Computed values

RPBE predicts that interfacial diffusion of O at the Ir(111)/α-Al2O3(0001) coincidence interface with Al termination (3:1 surface unit cells, twist angle 30°, in-plane strain in Al2O3 of -1.1% and -1.1%) (remark: the same calculation in r2SCAN missed its lab check; an idealized interface; the cell's two interfaces act on each other across the thin layer) has a substitutional oxygen energy relative to the most stable oxygen state there of 0.12 eV and an energy difference between interstitial O and the most stable state of O there of 0.00 eV.